formula & symmetry & system & method & density of states within about 0.2 eV of the Fermi energy [states/eV per atom] \\
\hline
B19 MoIr & - & (110) face, 10.6 Å film & DFT-LDA & 0.905 \\
Ni2Al5 & C2/m & (110) surface, 10.6 Å film & revPBE & 0.446 \\